Simulation summary

Be3ZnTe4 (space group P-43m), B substituting for Be, 8.33% B by HISS → total magnetic moment per cell 1 μ_B, maximum local spin moment 0.281 μ_B
BiAlO3 (space group P4mm), Ge substituting for Bi, 1 in 8 by LDA → total magnetic moment per cell 1 μ_B, maximum local spin moment 0.455 μ_B
AsB<sub>6</sub>P<sub>5</sub> (space group Cm), neutral Vac<sub>P</sub> center (site 1 of 5), cell size N<sub>atoms</sub> = 24 by PBEsol → total magnetic moment per cell 1 μ_B, maximum local spin moment 0.123 μ_B
MoReS<sub>8</sub>V<sub>2</sub> (space group Pmm2), neutral Va<sub>S</sub> center (next to 2 Mo and 1 V), cell size N<sub>atoms</sub> = 24 by HISS → total magnetic moment per cell 2 μ_B, maximum local spin moment 1.459 μ_B
two-layer pseudowollastonite (CaSiO3) (space group C2/c), Ag substituting for Ca (site 2 of 2), 1 in 6 by AM05 → total magnetic moment per cell 0.999 μ_B, maximum local spin moment 0.460 μ_B
ClHNiO (space group Cm), Pd<sub>Ni</sub> center, 1 of 9 replaced by PBEsol → total magnetic moment per cell 14 μ_B, maximum local spin moment 1.523 μ_B
Ba<sub>2</sub>LaO<sub>6</sub>Ru (space group R-3), W<sub>Ba</sub> center, 1 of 8 replaced by revTPSS (remark: not the ground state) → total magnetic moment per cell 8 μ_B, maximum local spin moment 1.449 μ_B
cubic strontium titanium oxide (space group Pm-3m), C<sub>O</sub> center, 1 of 24 replaced by PBEsol → total magnetic moment per cell 2 μ_B, maximum local spin moment 0.929 μ_B
Mg<sub>3</sub>S<sub>2</sub>Se<sub>5</sub>Zn<sub>4</sub> (space group R3m), Sb<sub>S</sub> center (next to 4 Zn), 1 of 6 replaced by PBEsol → total magnetic moment per cell 1 μ_B, maximum local spin moment 0.224 μ_B
xieite (iron(II) chromite), neutral Cr<sub>Fe</sub> center, cell size N<sub>atoms</sub> = 42 by r2SCAN+rVV10 → total magnetic moment per cell 0.000 μ_B, maximum local spin moment 3.514 μ_B
Br<sub>2</sub>CsTl (space group R-3m), neutral Tl<sub>i</sub> center, cell size N<sub>atoms</sub> = 28 by WC → total magnetic moment per cell 1 μ_B, maximum local spin moment 0.331 μ_B
Cd<sub>2</sub>S<sub>5</sub>Te<sub>3</sub>Zn<sub>6</sub> (space group P3m1), Cu<sub>Zn</sub> center (site 5 of 6), 1 of 18 replaced by r2SCAN (remark: doubtful) → total magnetic moment per cell 0.216 μ_B, maximum local spin moment 0.043 μ_B
CdLiRbS<sub>2</sub> (space group I-4m2), neutral Li<sub>Cd</sub> center, cell size N<sub>atoms</sub> = 25 by r2SCAN+D3(BJ) (remark: doubtful: the moment doesn't fit the electron count, so bands are partly filled on this k-mesh) → total magnetic moment per cell 0.695 μ_B, maximum local spin moment 0.070 μ_B
Nb<sub>3</sub>O<sub>10</sub>Ta (space group P1), neutral Vac<sub>Nb</sub> center (site 1 of 3), cell size N<sub>atoms</sub> = 28 by r2SCAN → total magnetic moment per cell 1 μ_B, maximum local spin moment 0.419 μ_B
Mo<sub>2</sub>S<sub>3</sub>Te<sub>5</sub>W<sub>2</sub> (space group P3m1), Sb<sub>S</sub> center (site 3 of 3), 1 of 12 replaced by HSE06 (remark: doubtful) → total magnetic moment per cell 0.500 μ_B, maximum local spin moment 0.130 μ_B
CuBC<sub>4</sub>N<sub>4</sub> (copper(I) tetracyanoborate) (space group P-43m), Zr<sub>Cu</sub> center, 1 of 4 replaced by r2SCAN+rVV10 → total magnetic moment per cell 1 μ_B, maximum local spin moment 0.309 μ_B
tetragonal double perovskite strontium zinc tungstate, Sc<sub>Sr</sub> center, 1 of 6 replaced by PBEsol → total magnetic moment per cell 1 μ_B, maximum local spin moment 0.175 μ_B
Ca<sub>2</sub>NBr (calcium nitride bromide) (space group R-3m), neutral Vac<sub>Ca</sub> center, cell size N<sub>atoms</sub> = 28 by PBEsol → total magnetic moment per cell 2 μ_B, maximum local spin moment 0.357 μ_B
Cd<sub>4</sub>SSe<sub>3</sub> (space group Amm2), neutral Vac<sub>Cd</sub> center (next to 4 Se), cell size N<sub>atoms</sub> = 32 by HSE06 → total magnetic moment per cell 2 μ_B
Ga<sub>4</sub>O<sub>7</sub>Sr (space group C2/c), Zn<sub>Ga</sub> center (site 1 of 2), 1 of 8 replaced by PBEsol+D3(BJ) → total magnetic moment per cell 1 μ_B, maximum local spin moment 0.396 μ_B
CsY2F7 (space group Cmmm), neutral F vacancy (site 1 of 3), 40-atom cell by PBEsol → total magnetic moment per cell 1 μ_B, maximum local spin moment 0.053 μ_B
AgCrS<sub>4</sub>Ti (space group P2/m), neutral Cr<sub>i</sub> center, cell size N<sub>atoms</sub> = 28 by OFR2 (remark: doubtful: the moment doesn't fit the electron count, so bands are partly filled on this k-mesh) → total magnetic moment per cell 16.25 μ_B, maximum local spin moment 3.803 μ_B
AgGa<sub>2</sub>LiS<sub>4</sub> (space group I-42m), Sn<sub>Ga</sub> center, 1 of 8 replaced by HSE06 (remark: doubtful) → total magnetic moment per cell 0.500 μ_B, maximum local spin moment 0.123 μ_B
CuAu-ordered copper aluminium diselenide, Zn<sub>Cu</sub> center, 1 of 8 replaced by HSE06+D3(BJ) (remark: doubtful) → total magnetic moment per cell 0.250 μ_B, maximum local spin moment 0.015 μ_B
6H-zinc(II) sulfide, Pd<sub>Zn</sub> center (site 3 of 3), 1 of 18 replaced by r2SCAN (remark: doubtful: the moment doesn't fit the electron count, so bands are partly filled on this k-mesh) → total magnetic moment per cell 1.75 μ_B, maximum local spin moment 0.783 μ_B
2H-YCuO2 (space group P63/mmc), Zn substituting for Cu, 1 in 8 by r2SCAN → total magnetic moment per cell 1 μ_B, maximum local spin moment 0.173 μ_B
Mg<sub>2</sub>SiTe<sub>4</sub> (space group I-42m), Sb<sub>Te</sub> center, 1 of 20 replaced by r2SCAN+D4 → total magnetic moment per cell 1 μ_B, maximum local spin moment 0.237 μ_B
Bi2GeO5 (space group Cm), N substituting for O (site 3 of 4), 1 in 20 by r2SCAN → total magnetic moment per cell 1 μ_B, maximum local spin moment 0.437 μ_B
Cd<sub>5</sub>HgSeTe<sub>5</sub> (space group P3m1), neutral Vac<sub>Cd</sub> center (site 5 of 5), cell size N<sub>atoms</sub> = 36 by PBEsol (remark: doubtful) → total magnetic moment per cell 0.450 μ_B, maximum local spin moment 0.077 μ_B
FrMnBr3 (space group P63/mmc), Te substituting for Br, 1 in 18 by MS0 (remark: not the ground state) → total magnetic moment per cell 29 μ_B, maximum local spin moment 4.529 μ_B
AlN (space group R3m), neutral Al vacancy (site 1 of 5), 70-atom cell by MS1 → total magnetic moment per cell 2.998 μ_B, maximum local spin moment 0.464 μ_B
BaCa<sub>4</sub>Te<sub>5</sub> (space group C2/m), neutral Vac<sub>Te</sub> center (next to 6 Ca), cell size N<sub>atoms</sub> = 30 by r2SCAN (remark: doubtful: the moment doesn't fit the electron count, so bands are partly filled on this k-mesh) → total magnetic moment per cell 0.963 μ_B, maximum local spin moment 0.016 μ_B